Q: What does PET-OMAD-S (machine-learned potential) give for MgCaGe (space group No. 186)?
A: The bulk elastic modulus is 44 GPa.

Q: What does HSE06 hybrid DFT give for sodium manganese trichloride (NaMnCl3) (space group No. 148)?
A: The net spin moment is 1.00 μB per atom.